{"formula": "Sr4Bi2O", "sg": "P21/c", "xc": "r²SCAN", "E_form [eV/atom]": -1.7}
{"formula": "trigonal Ta2Ge2C", "sg": "P-3m1", "xc": "r²SCAN", "E_form [eV/atom]": -0.2}